DFT results

[DFT (PBEsol)] Cu2InGa5P4S4 (I-42m): enthalpy of mixing ΔH_mix from the P-4m2 end members CuIn3P2S2 and CuGa3P2S2 = 13.04 meV per atom